DFT results

Compound & Space group & Case & Theory & Remark & Result \\
\hline
YPdSn & P31m & Pt atom occupying a Pd lattice site (PtPd) (next to 6 Sn and 3 Y), on 1 of 9 sublattice sites & BLYP & doubtful: it includes the strain energy of another functional's geometry & energy of substitution -0.4 eV \\
Ca2Mg3Ir & P63/mmc & - & PET-OMat-S (machine-learned potential) & - & E_f -0.2 eV per atom \\
ordered Sn0.25Si0.75 & Pm & Pb atom occupying a Sn lattice site (PbSn) (site 3 of 3), on 1 of 6 sublattice sites & r2SCAN+SOC & - & DOS near EF (about ±0.4 eV) 0.131 states/eV per atom \\
Ag3MnF7 & Cm & (010) surface, 10.6 Å film & r2SCAN & - & largest atomic spin magnetic moment 2.812 Bohr magnetons \\
SrMg2AsP & Cmmm & - & HSE06 & - & atomic volume 23 Å^3/atom \\
Zn3Mo2O9 & P21/m & W atom occupying a Zn lattice site (WZn) (site 2 of 3), on 1 of 6 sublattice sites & optPBE-vdW & - & calculated widest DOS gap near the Fermi level EF 2.138 eV; calculated E_gap (HOMO-LUMO) 0.059 eV \\
Y5Sc3As2P6 & R-3m & - & PBEsol & - & G_VRH 59.75 GPa; Hill-averaged Young's modulus 147.7 GPa; C11 168.6 GPa; C12 47.22 GPa; C13 63.95 GPa; C33 150.9 GPa \\
Tl4InI5 & Immm & - & PBEsol & doubtful & hole eff. mass (directional harmonic avg.) 0.375 m0 \\
CoAl6Ge2 & P-62m & - & PET-OMat-S (machine-learned potential) & - & C44 22.55 GPa; Voigt-Reuss-Hill Poisson ratio ν_VRH 0.392; longitudinal wave velocity of the polycrystalline aggregate 4.907 km s⁻¹; vt (polycrystal) 2.069 km s⁻¹; Debye temperature derived from elastic moduli 275.6 K \\
Mo2Cr2CN3 & P3m1 & vanadium atom occupying a Cr lattice site (site 1 of 2), dopant: V, 12.5% & PBEsol & - & DOS near EF (about ±0.4 eV) 0.442 states/eV per atom \\
Zr10Si7 & P-31m & Ga atom occupying a Si lattice site (GaSi) (6-fold site), on 1 of 21 sublattice sites & BEEF-vdW & doubtful: it includes the strain energy of another functional's geometry & energy of substitution 1.0 eV \\
ZrNi5Al4(110) surface & P4/mmm & 8.2 Å thick & HISS & - & vacuum work function 4.4 eV \\